Calculated properties

cubic perovskite RbYbF$_3$
functional: r²SCAN
site moments (Yb): 0.11 μB

vanadium iron arsenide (VFe$_3$As$_4$) in #6
functional: r²SCAN
site moments (V): 1.01 μB

cesium magnesium plutonium chloride (Cs$_3$Mg$_2$PuCl$_9$) in #164
functional: r2SCAN+rVV10
site moments (Pu): 5.41 μB

NbVNi intermetallic in #74
functional: r²SCAN
site moments (Nb): 0.07 μB
site moments (V): 0.32 μB
site moments (Ni): 0.36 μB

rubidium protactinium plutonium selenide (Rb$_3$PaPu$_2$Se$_6$) in #12
functional: r2SCAN+rVV10
site moments (Pa): 1.10 μB
site moments (Pu): 5.11 μB

barium chromate(V) in #5
functional: r2SCAN+U
site moments (Cr): 0.77 μB

silver aluminum chromium telluride (AgAlCr$_4$Te$_8$) in #216
functional: r2SCAN+rVV10
site moments (Ag): -0.06 μB
site moments (Cr): 3.14 μB

C$_{24}$H$_{16}$CoN$_{10}$Se$_2$ in #2
functional: r2SCAN+rVV10
site moments (Co): 2.55 μB

copper selenate in #20
functional: r²SCAN
site moments (Cu): 0.70 μB
lab value: CuSeO4 (Pnma): ordered moment = 0.9 μB (for Cu, 7.2 K)

AgPdTeO$_6$ in #163
functional: r²SCAN
site moments (Ag): 0.44 μB
site moments (Pd): 0.04 μB
site moments (O): 0.08 μB

CrFeCo$_6$ intermetallic in #187
functional: r²SCAN
site moments (Cr): -2.87 μB
site moments (Fe): 2.91 μB

rubidium manganese protactinium oxide (Rb$_3$Mn$_2$PaO$_8$) in #5
functional: r2SCAN+U
site moments (Mn): 2.32 μB
site moments (Pa): 0.07 μB